First-principles data

SnGe5S4Se8, 2D slab; DFT-HSE06; valence band maximum below the vacuum level 6.20 eV
Zr2Ni4ZnAl intermetallic (space group P-3m1, no. 164), (10-10) surface plane, film thickness 10.5 Å; DFT-PBEsol; surface formation energy 2.52 J/m^2
rubidium silver carbide RbAgC2 (space group P4/mmm, no. 123), (110) surface plane, film thickness 18.9 Å; HISS; valence band maximum below the vacuum level 6.00 eV
AgAuCu4I4Br4 (space group Imm2, no. 44); DFT-r2SCAN; crystal density 5.559 g cm⁻³; mean distance to the closest neighbouring atom 2.511 Å; cell parameter a 8.074 Å; length of lattice vector b 8.300 Å; lattice parameter c 12.36 Å; average distance from Ag to its 4 nearest neighbors 2.717 Å
(010) Ca4PBr5 surface (space group C2/m, no. 12), film thickness 4.2 Å; r2SCAN+SOC (remark: doubtful: it includes the strain energy of another functional's geometry); surface formation energy 0.42 J/m^2
(110) HfNb2CN2 surface (space group I4mm, no. 107), film thickness 8.9 Å; DFT-r2SCAN; mean distance to the closest neighbouring atom 2.164 Å; distance between the top and bottom atomic planes of the slab 7.006 Å; minimum interatomic distance 2.103 Å
KAsF6 (space group R-3m, no. 166); HISS; theoretical band gap 9.36 eV
(010) ordered ZnS0.4Se0.2Te0.4 surface (space group Cm, no. 8), film thickness 8.1 Å; DFT-HSE06; theoretical minimum direct band gap 3.004 eV
Mo4Rh5Zn intermetallic (space group P4/mmm, no. 123), (110) surface plane, film thickness 5.8 Å; DFT-r2SCAN; electronic density of states near the Fermi level (within about 0.2 eV) 0.968 states/eV per atom
silver iron tin selenide Ag2FeSnSe4 (space group Pmn21, no. 31); DFT-PBEsol; maximum spin magnetic moment on a single atom 3.029 μ_B
manganese iron silicide Mn3Fe8Si5 (space group Pm-3m, no. 221), neutral missing silicon atom (site 3 of 3), 32-atom host supercell; DFT-HSE06; electronic density of states near the Fermi level (within about 0.4 eV) 0.359 states/eV per atom; DOS spin polarization near EF -18.22 %; net μ_spin per cell 52.29 μ_B; maximum spin magnetic moment on a single atom 3.260 μ_B
gold indium antimonide AuInSb (space group F-43m, no. 216), neutral missing antimony atom, 48-atom host supercell; OFR2; electronic density of states near the Fermi level (within about 0.4 eV) 0.486 states/eV per atom
orthorhombic PdS2 (space group Pbca, no. 61), 2D slab, 1-layer-thick film; r2SCAN+rVV10; valence band maximum below the vacuum level 5.73 eV
barium gallium germanide BaGa2Ge2 (space group Cmcm, no. 63), (100) surface plane, film thickness 8.8 Å; DFT-HSE06; electronic density of states near the Fermi level (within about 0.2 eV) 0.242 states/eV per atom
ScZrCu10 intermetallic (space group Pmmm, no. 47); DFT (LDA); electronic density of states near the Fermi level (within about 0.4 eV) 0.649 states/eV per atom
Ga2AlAsSe3 (space group Cm, no. 8), mercury atom occupying an aluminum lattice site, 1 out of 6; DFT-r2SCAN (remark: doubtful); net μ_spin per cell 0.000 μ_B
LaPd2Sn2 (space group C2/m), (010) surface, 6.8 Å film; DFT-r2SCAN; surface formation energy 1.21 J/m^2
ordered TiCl1.5I1.5 (space group P-62m, no. 189), tellurium atom occupying an iodine lattice site, 1 out of 9; HSE06+D3(BJ); theoretical E_LUMO − E_HOMO 0.000 eV
sodium lithium thallium chloride Na2LiTlCl6 (space group R3, no. 146), neutral missing chlorine atom (site 1 of 2), 40-atom host supercell; DFT-HSE06; theoretical max. energy gap near EF 2.646 eV; theoretical E_LUMO − E_HOMO 1.064 eV; net μ_spin per cell 1 μ_B; maximum spin magnetic moment on a single atom 0.295 μ_B
palladium indium antimonide Pd12In3Sb (space group P4/mmm, no. 123), neutral missing palladium atom (site 5 of 5), 32-atom host supercell; DFT-r2SCAN; mean radial displacement of the defect's first coordination shell (positive outward) -0.046 Å; maximum host-atom displacement 0.230 Å
CoGaGe (space group F-43m), (110) surface, 5.9 Å film; PBEsol+DMFT; theoretical band gap 0.00 eV
barium hafnium titanium oxide Ba3HfTi2O9 (space group P-3m1, no. 164); DD-r2SCANH; theoretical max. energy gap near EF 4.171 eV; theoretical E_LUMO − E_HOMO 4.171 eV
ordered GaSe0.75S0.25 (space group C2/m, no. 12), 2D slab, 1-layer-thick film; MACE-MPA-0+D3(BJ) (machine-learned potential); cleavage energy 0.33 J/m^2
NbNi2Sn (space group Fm-3m), (110) surface, 8.7 Å film; GAM; work function Φ 4.30 eV
SrVSi2O7 (space group P21/m, no. 11), niobium atom occupying a vanadium lattice site, 1 out of 4; LDA+U; maximum spin magnetic moment on a single atom 1.041 μ_B
CaRuSn intermetallic, slab model of the (100) surface, ≈9-Å-thick layer with the outermost Ca substituted by Sr, indices in the ordered crystal's lattice basis; DFT-HSE06; work function Φ 3.13 eV
Nb4Ir5Zn intermetallic (space group P4/mmm, no. 123); DFT-PBEsol; formation energy from the elements -0.48 eV per atom
TiMn2Ga3 intermetallic (space group Cmmm, no. 65); DFT-r2SCAN; magnetic moment 1.04 μB/atom
rhombohedral graphite (C) (space group R-3m), Se substituting for C, 1 in 50; DFT-r2SCAN (remark: doubtful: it includes the strain energy of another functional's geometry); substitutional energy 5.48 eV
In5Ga2As2Sb5 (space group R3m, no. 160), neutral antisite antimony on the indium sublattice (site 3 of 5), 42-atom host supercell; DFT-PBEsol (remark: doubtful: it relaxed to a cell whose proportions differ from the given one's by over 8%); electronic density of states near the Fermi level (within about 0.4 eV) 0.120 states/eV per atom
In3SeF7, bromine atom occupying a fluorine lattice site (site 1 of 3) in a sheet, 1 out of 21; r2SCAN+rVV10 (remark: doubtful); valence band maximum below the vacuum level 7.87 eV
LaY3Hf3ZrO14 (space group R-3m, no. 166); SevenNet-0 (machine-learned potential); volume per atom 13.6 Å³/atom